First-principles data

H2O2* → 2 OH* on PF3-precovered Ir(111) (2.9 PF3/nm²) (simulation cell of 1.03 nm² in the surface plane) was studied in harmonic transition-state theory on r2SCAN+rVV10//rev-vdW-DF2 (remark: the same calculation in rev-vdW-DF2 missed its lab check on clean surfaces' barriers), where its log₁₀ of the forward rate constant k_f (s⁻¹) at 200 °C equals 11.8, its log₁₀ of the forward rate constant k_f (s⁻¹) at 300 °C equals 12.0, its log₁₀ of the forward rate constant k_f (s⁻¹) at 400 °C equals 12.2 and its lg(k_rev/s⁻¹) at 300 °C, site-normalised, unit coverages equals -9.7.
Within harmonic transition-state theory on optB88-vdW//rev-vdW-DF2, Al(CH3)3Cl* → Al(CH3)2Cl* + CH3* on Al-terminated Ni2Al3(10-11) (remark: the same calculation in rev-vdW-DF2 missed its lab check on barriers; no saddle, as the path falls straight to the products) is found to have a log₁₀ of the forward rate constant k_f (s⁻¹) at 200 °C of 8.7, a log₁₀ of the forward rate constant k_f (s⁻¹) at 300 °C of 9.1, a log₁₀ of the forward rate constant k_f (s⁻¹) at 400 °C of 9.3 and a lg(k_rev/s⁻¹) at 300 °C, site-normalised, unit coverages of 2.0.
Within HSE06 on r2SCAN geometries, an O atom (bonded to 2 Ga and 1 Zn; 2.88 Å from the defect) at an O vacancy holding one H (charge -1; as H on metal; the missing O was bonded to 2 Ga and 1 Zn; nearest metals Ga at 1.2 Å, Ga at 1.8 Å, Zn at 2.1 Å, Ga at 3.4 Å and Ga at 3.7 Å) in a-GaZnO (Ga:Zn = 1:1) (remark: such values missed their lab check; a learned potential made the glass; metals trap two of the electrons) is found to have a ¹⁷O quadrupole coupling constant (C_Q) of 5.02 MHz.
Within r2SCAN ΔSCF on r2SCAN+rVV10 geometries, a Xe atom (no bond to the surface) of reacted XeF2 (split into Xe (with no bond to the surface) and 2 × F (on Hf)) on F-terminated amorphous HfO2 (6.7 F nm⁻²) (surface coverage 0.84 nm⁻²) (remark: not checked against measurements; one small patch, and a learned potential made the glass; the surface is metastable, as it has a lower form; other products may be lower) is found to have a ΔE_B(Xe 3d5/2) relative to Xe bound to 2 F in XeF2(g) of -4.46 eV, an initial-state component of the Xe 3d5/2 binding energy shift with respect to Xe coordinated by 2 F atoms in gaseous XeF2 of -3.54 eV and a final-state term of ΔBE(Xe 3d5/2) vs. gas-phase XeF2 (reference Xe bonded to 2 F) of -0.92 eV.
An F atom (bonded to C; F-C 1.33 Å) of intact adsorbed octafluorocyclobutane on AlN(10-10) (clean surface) (surface coverage 1.08 nm⁻²) was studied in r2SCAN ΔSCF on r2SCAN+rVV10 geometries (remark: not checked against measurements; less sure, as electrons probably drifted into a level that the hole pulls down), where its F 1s binding energy shift relative to F bonded to C in gas-phase C4F8 equals -0.45 eV and its F 1s BE shift due to final-state effects, referenced to F bound to C in C4F8 vapor equals -1.48 eV.
Within r2SCAN with HSE06 band edges, iridium replacing beryllium (IrBe) in wurtzite beryllium monoxide (P63mc, No. 186) (remark: spin-orbit coupling matters here, and is left out; less sure for a partly filled d or f shell; an unsure finite-size correction; the host's gap may be too narrow) is found to have an E(3-/5-) - E_VBM of 8.49 eV and an E_CBM - E(3-/5-) of 1.08 eV.
the first transition state for Si-N bond cleavage in the silicon nitride cluster model SiF3-NHSiH3 by H3PO4 in water (1 further explicit water, etchant at 1 mol/L, associative path; at this point: Si-O forms) was studied in ωB97M-V/SMD//B3LYP-D4, where its Si-N Wiberg bond order (bond to the leaving group) equals 0.82, its central Si atomic charge (IAO) equals 2.02 e, its q_IAO(leaving N) equals -1.20 e and its Wiberg bond index of the forming Si–O bond equals 0.19.
Within optB88-vdW//rev-vdW-DF2, SiHI2/Mo3Si(110) (Si-terminated, Si precoverage 11.8 nm⁻²) (simulation cell of 1.35 nm² in the surface plane) (remark: the same calculation in rev-vdW-DF2 missed its lab check on clean surfaces) is found to have an energy of formation from HI(g), SiH4(g) and H2(g) of -2.46 eV.
Within rev-vdW-DF2, Si3H8* → SiH3SiH2* + SiH3* on the Ni/Si-terminated NiSi(111) surface with 0.6 iPr-dad nm⁻² preadsorbed (1.54 nm² cell, iPr-dad: 1,4-diisopropyl-1,4-diazabutadiene) (remark: a lower path, on which other bonds change too, may exist) is found to have a stretched Si–Si distance of the dissociating bond in the transition state of 2.54 angstrom, a ν_imag of the transition state (magnitude, slab frozen) of 115 cm^-1, a net Bader charge of the adsorbate at the transition state of -0.21 e and an E_ZPE(TS) − E_ZPE(IS) of -0.09 eV.
A surface O atom (bonded to H and Zr, and to In of the adsorbate; accepting an H bond from O; 0.3 Å below the adsorbate-free surface's top heavy atom) beside the adsorbed product of the step O-H* + InMe3 → O-InMe2* + CH4 on hydroxylated monoclinic (-111) ZrO2 with surface densities of 2.3 × 10¹⁴ cm⁻² terminal OH, 2.3 × 10¹⁴ cm⁻² bridging OH and 2.3 × 10¹⁴ cm⁻² H2O (surface coverage 0.75 nm⁻²) was studied in r2SCAN ΔSCF on r2SCAN+rVV10 geometries (remark: its lab check passed, but had no case like this; the product may have lower forms), where its O 1s core ionization energy (relative to the vacuum level of the surface with no adsorbate, calibrated using one experimental peak) equals 536.30 eV, its oxygen 1s core-electron binding energy shift (ΔCEBE) from the same level in the substrate equals 1.79 eV, its initial-state O 1s chemical shift referenced to the substrate signal equals 0.73 eV and its ΔBE_final(O 1s) vs. substrate peak equals 1.06 eV.
the reaction Si3H8* → SiH3SiH2* + SiH3* on Si-terminated CoSi2(111) precovered with 2.7 Me-amd per nm² (1.49 nm² cell, Me-amd: N,N'-dimethylacetamidinate) was studied in harmonic transition-state theory on RPBE//rev-vdW-DF2 (remark: the layer has a lower arrangement that the search missed; the barrier may be too high, as the path starts above the reactants' lowest state; the layer rearranges into a higher form than its reference, and a lower one may exist), where its log10 of the reactive sticking probability at 300 °C, assuming no blocking by the layer equals -26.8.
Within r2SCAN, chromium impurity on a germanium site at a pure-edge Lomer dislocation in germanium (Fd-3m, No. 227) (Burgers vector 1/2⟨110⟩, line along ⟨110⟩, glide plane (001), core structure: 5/7 ring, one defect per 16.1 Å of line) (remark: the crystal between the cell's cores is strongly sheared) is found to have a d_NN(Cr) at the dislocation core, q = -2 of 2.54 angstrom, a q_Löwdin(Cr) at the dislocation core, defect charge q = -2 of 0.81 e, a m_Hirshfeld(Cr) at the dislocation core, q = -2 of 3.84 Bohr magnetons, a separation between the most favourable binding site and the centre of the dislocation core in charge state -2 of 2.7 angstrom and a ΔV/V (Voronoi) of its most favorable site in the clean core (q = -2) of 22.3 %.
Within r2SCAN molecular dynamics, the recoil ejection of H from the surface of H-dosed single-layer MoS2, 1.4 H per nm² (one trajectory with 1.239 eV imparted along the outward normal to the topmost atom, H, held to the surface by 1 H-S bond, 1.40 nm² surface cell at 0 K) is found to have a peak pull-back force F_max(H) of 1.82 eV/Å, an upward displacement of the H atom at maximum force of 0.44 angstrom, a θ_exit (from the surface normal, as the H comes clear) of 33 deg, an E_∥ of H as it clears the surface of 0.04 eV, a lattice kinetic energy as the departing H atom clears the slab of 0.15 eV and a maximum substrate atom displacement at the moment of H escape of 0.11 angstrom.
the reaction Ru(acac)2(CO)2* → Ru(acac)(CO)2* + acac* on Ru(10-15) precovered with 5.9 Si per nm² (1.69 nm² cell, acac: acetylacetonate) was studied in r2SCAN+rVV10//rev-vdW-DF2 (remark: the same calculation in rev-vdW-DF2 missed its lab check on clean surfaces' barriers; DFT didn't follow the whole path), where its activation energy from the adsorbed reactant equals 0.85 eV and its apparent activation energy relative to the gas-phase reactant equals -1.55 eV.
Within HISS, the Si vacancy (V_Si) near the SiO2/4H-SiC(1-100) interface (at a depth of 1.9 Å in the 4H-SiC from interface 1, site bound to 4 C) (remark: one site in one model; a metastable level in HSE06; the defect moves or rebonds away from this site; a broken-symmetry spin state; the same calculation in HSE06 missed its lab check) is found to have an ε(0/-1) − E_VBM, 4H-SiC of 2.58 eV.
oxygen vacancy near the Al2O3/Ge(001) interface (6.0 Å into the amorphous Al2O3 from interface 2, the lower (001) face of Ge against Al2O3, at a site bonded to 3 Al, Fermi level at the VBM of Ge, against O2 molecules) was studied in r2SCAN (remark: one site in one model; not converged with the cell's size; not checked against measurements), where its formation energy, charge state +1 equals 5.54 eV.
The reaction Hf-O + NH3 → Hf-NH2 + H-O of one molecule with one Hf-O bond in amorphous phase of Hf2Si2O5N2 (at one 2.03 Å bond picked as typical, with the attacked Hf bonded to 5 O and 1 N, and the leaving O to 1 Si and 2 Hf at angles of 84° and 131° to the bond, at the transition state) was studied in r2SCAN+rVV10 (remark: a learned potential made the glass; other bonds change too; the attacked bond doesn't fully break), where its ν_imag (rest of the glass frozen) equals 273 cm^-1, its Hf···O separation of the attacked centre and the leaving atom equals 2.20 angstrom, its Hf–N distance (attacked atom to the molecule's N) equals 2.42 angstrom, its N–H distance (N from the molecule, H the transferred atom) equals 2.39 angstrom and its distance between the leaving-group oxygen and the transferring hydrogen equals 0.98 angstrom.
The removal of one surface atom as RhBr2(g) on Br/Rh(111) with 16.1 Br atoms nm⁻² adsorbed on the originally clean surface (lateral cell area of 0.75 nm²) was studied in RPBE//r2SCAN+rVV10 (remark: not checked against measurements; a rebuilt layer, which a real surface needn't reach; an upper bound; r2SCAN+rVV10's magnetism here may be an artefact), where its E_removal (easiest site found, any ligands from the surface) equals 1.54 eV.
Within HSE06, interstitial Cu atom in the vicinity of the a-HfO2/a-InGaZn4O7 interface (on the amorphous InGaZn4O7 side of interface 2 at 1.7 Å, 4 O neighbours in the +3 state and 3 O + 2 Zn in the +1 state) (remark: one site in one model; the defect moves or rebonds away from this site; its depth differs with its charge; this method missed its lab check) is found to have an isotropic 63Cu hyperfine splitting constant of the atom bearing the most spin density, in the +2 charge state of -114.6 MHz.
Within harmonic transition-state theory on r2SCAN+rVV10//rev-vdW-DF2, the reaction Al(CH2CHCH2)(C2H5)2* → Al(CH2CHCH2)(C2H5)* + C2H5* on Al-terminated NiAl(100) (remark: the same calculation in rev-vdW-DF2 missed its lab check on barriers) is found to have a log₁₀ of the forward rate constant k_f (s⁻¹) at 200 °C of 7.6, a log₁₀ of the forward rate constant k_f (s⁻¹) at 300 °C of 8.6, a log₁₀ of the forward rate constant k_f (s⁻¹) at 400 °C of 9.3, a lg(k_rev/s⁻¹) at 300 °C, site-normalised, unit coverages of 0.9 and a log10 of the reactive sticking coefficient at 300 °C of 0.0.
Within LAK with a full core hole on r2SCAN geometries, an O atom (neighbours Zn at 1.94 Å (which has 4 O), Zn at 1.98 Å (4 O), Zn at 2.02 Å (5 O), In at 2.13 Å (5 O)) in a-InZnO (In:Zn = 1:5) (quenched structure 2, no defects, broadening of 1 eV, energy axis shifted so the ZnO peak matches experiment) (remark: such values missed their lab check; a learned potential made the glass) is found to have an O K-edge absorption onset at a cross section of 0.25 Mb of 531.99 eV, a normalized first moment of the O K-edge XAS spectrum over 528–548 eV of 538.68 eV, an O K-edge XAS peak position (1st of 3 peaks) of 535.1 eV, an energy position of oxygen K-edge XANES peak 2 of 3 of 538.7 eV and an O K-edge absorption peak energy (3rd of 3 peaks) of 544.2 eV.
Within binary-encounter-Bethe (BEB) theory on G0W0 levels//ωB97X-D3(BJ), gaseous SrI (name: strontium monoiodide) (remark: not checked against measurements) is found to have an electron-impact total ionization cross section (TICS) at 8 eV of 1.42 Å², an electron-impact total ionization cross section (TICS) at 10 eV of 2.99 Å², an electron-impact total ionization cross section (TICS) at 12 eV of 5.16 Å², an electron-impact total ionization cross section (TICS) at 15 eV of 7.61 Å², an electron-impact total ionization cross section (TICS) at 20 eV of 10.0 Å² and an electron-impact total ionization cross section (TICS) at 30 eV of 12.0 Å².
Within PBEsol, the band of the rock of CH3 bonded to O (4 modes per cell) at the reacting site after the step O-Hf(OMe)3* → O-HfH(OMe)2* + H2C=O (earlier: Hf(OMe)4 monomer binds at O-H and loses OMe as MeOH) on OH-terminated α-cristobalite SiO2(101) with 4.9 single Si-OH groups per nm² (lateral cell size 1.6 nm²) (remark: not checked against measurements; another conformer than in r2SCAN+rVV10; the product may have lower forms; rough, from few k-points) is found to have an IR band intensity per simulation cell (sum over both field directions parallel to the surface) of 52 km/mol.
Within r2SCAN+rVV10, ZrO2 + 6.25 at.% Ba (cation basis), orthorhombic Pbca, antipolar, with 3.12% of O sites empty to balance the dopant charge (on a (001) polar-phase template at 0% epitaxial strain, in its own energetically favored orientation, one Zr30Ba2O62 quasirandom configuration) (remark: not checked against measurements) is found to have a shortest lattice parameter of the pseudocubic cell of 5.056 angstrom, an intermediate pseudocubic lattice constant of 5.141 angstrom and a longest pseudocubic lattice parameter of 5.315 angstrom.